* Ge2HfPd2 in No. 139: PET-OMat-S (machine-learned potential) lowest optical phonon at the zone centre (negative if imaginary) 60.43 cm⁻¹